Simulation summary

In2Al2P3Sb (Amm2), Imm2 order by PET-MAD-S 1.6+D3(BJ) (machine-learned potential) -> ΔE relative to the Cmm2 configuration 9.831 meV/atom